Simulation summary

crystal; functional; remark; result
Ti diffusion along the symmetric tilt grain boundary of hcp Ru with boundary plane (11-23) and tilt axis [1-100]; DFT-PBEsol; the same calculation in r2SCAN missed its lab check; total activation energy for diffusion along [1-100] 2.75 eV
C diffusion along the Σ7(321)[-111] STGB in fcc Ir; DFT-r2SCAN; this method missed its lab check; "total activation energy for diffusion along [-111] 0.69 eV; total activation energy for diffusion along [1-45] 1.12 eV; activation energy difference relative to bulk diffusion, along the easiest direction -0.86 eV; lowest grain-boundary diffusion activation energy relative to bulk, including the segregation energy -2.30 eV"
intergranular diffusion of Ag along the Σ5 (001) twist grain boundary of fcc Cu; RPBE; the same calculation in r2SCAN missed its lab check; "total activation energy for diffusion along [310] 0.79 eV; total activation energy for diffusion along [-130] 0.89 eV; activation energy difference relative to bulk diffusion, along the easiest direction -0.76 eV; lowest grain-boundary diffusion activation energy relative to bulk, including the segregation energy -1.20 eV"
lattice diffusion of C in Mo; DFT-PBEsol; the same calculation in r2SCAN missed its lab check; diffusion activation energy Q, including any defect formation 1.33 eV
Al diffusion along the Σ7(321)[-111] STGB in fcc Rh; DFT-PBEsol; the same calculation in r2SCAN missed its lab check; "total activation energy for diffusion along [-111] 2.05 eV; total activation energy for diffusion along [1-45] 2.05 eV; activation energy difference relative to bulk diffusion, along the easiest direction -1.76 eV; lowest grain-boundary diffusion activation energy relative to bulk, including the segregation energy -1.95 eV"